DFT results

| crystal | space group | case | theory | result |
|---|---|---|---|---|
| LaRu2Si2N | I4/mmm | Ge substituting for Si, 25% Ge | HSE | density of states within about 0.4 eV of the Fermi level 0.196 states/eV per atom |
| Sc2CuGa3 | P3m1 | (11-20)-oriented surface, 10.5 Å film | r²SCAN+D3(BJ)-ATM | density of states within about 0.2 eV of the Fermi level 0.510 states/eV per atom |